DFT results

Compound & Space group & Functional & Result \\
\hline
Ce8MnS17 & C2/m & r2SCAN & magnetic moment 0.19 μB per atom \\
Na2Cr2PaS6 & C2/m & r2SCAN & states at Fermi level with spin-orbit coupling 0.40 per eV per atom \\